* Fe-Ir-Al compound Fe$_5$IrAl$_6$ (Cmmm): r²SCAN worst-axis ρ$_{0λ}$ 33.9 ×10⁻¹⁶ Ω m²
* La-Ir-Sn compound La$_5$Ir$_2$Sn (I4/mcm): r²SCAN worst-axis ρ$_{0λ}$ 50.8 ×10⁻¹⁶ Ω m², transport spin polarisation 2 %
* CaAg2Zn2 (I4/mmm): r²SCAN worst-axis ρ$_{0λ}$ 11.4 ×10⁻¹⁶ Ω m²
* Ca-Pt-Al compound CaPt$_2$Al$_4$ (Pnma): r²SCAN worst-axis ρ$_{0λ}$ 53.5 ×10⁻¹⁶ Ω m²